* amorphous In-Ga mixed oxide with a molar In-to-Ga ratio of 1:1, O atom (bonded to 2 In and 1 Ga at 1.86 to 2.27 Å), melt-quench model no. 5, without defects: HSE06 on r²SCAN geometries (remark: such values missed their lab check; a learned potential made the glass) ¹⁷O QCC (C_Q) 5.34 MHz
* Fe (Im-3m), cleavage along a (100) plane doped with Si at Fe sites, silicon sheet concentration 3.22/nm², equivalent to 1 in every 4 primitive planar cells, neutral supercell, to be split at an interlayer distance of 1.39 Å, Si in the still intact crystal: PBEsol partial charge on silicon from Bader analysis 0.11 e, shortest Si-Fe interatomic distance 2.423 Å, magnetic moment on the Si atom 0.07 μ_B, expansion perpendicular to the sheet -0.02 Å
* atomic hydrogen on the Ni-terminated (100) surface of δ-Ni2Si (lattice axes b < a < c), precovered with 5.7 Cl atoms per nm², 1.05 nm² of surface per periodic cell: rev-vdW-DF2 minimum bond length from adsorbed-species hydrogen to surface nickel 1.64 Å
* hydroxylated bixbyite In2O3(111) (3.4 bridging OH per nm²) with adsorbed SiHCl3, coverage 0.56 per nm², reacted: split into SiCl3 (on O) and H (on O), 1 Si-H bond opened: RPBE-D3//r²SCAN+rVV10 (remark: not checked against measurements; electrons probably enter the slab's conduction band, so it's sensitive to the cell and method; other products may be lower) reactive adsorption energy from the gas (negative if exothermic) -1.69 eV
* pristine (111) facet of Al, ordered monolayer of the phosphonic acid C6H7O3P (R-PO(OH)2 → RPO3H* + ½ H2, R = phenyl), 4.15 × 10¹⁴ molecules/cm², 2 per cell: BEEF-vdW on rev-vdW-DF2 geometries (remark: not checked against measurements) φ (uncoated substrate) 4.27 eV
* bare NiAl(110), ordered monolayer of the alcohol C18H38O (R-OH → RO* + ½ H2, R = octadecyl), 4.33 molecules per nm², 1 per cell: r²SCAN+rVV10 on rev-vdW-DF2 geometries (remark: not checked against measurements) reaction energy per molecule relative to the uncoated surface and gas-phase molecules (negative = favorable) -2.43 eV, φ (uncoated substrate) 4.86 eV
* GaN(10-10), bare before modification, with each of 3.0 N per nm² replaced by 3 F, reaction N(surface) + 3 HF(g) → 3 F(surface) + NH3(g), simulation cell with a 0.99 nm² cross-section parallel to the surface: RPBE//r²SCAN+rVV10 (remark: not checked against measurements) ΔEr averaged over coverage from 0 to this value -2.98 eV, mean ΔE_rxn from 2.0 nm⁻² up to this coverage -2.33 eV
* bare hexagonal La2O3(0001), etch step *La + *OH + HBr(g) → *La-Br + H2O(g) (HBr turning OH into H2O; once the site has reacted with 1 HBr), computational cell spanning 1.20 nm² in the surface plane: r²SCAN+rVV10 (remark: not checked against measurements) energy of the separated products relative to the separated reactants -0.62 eV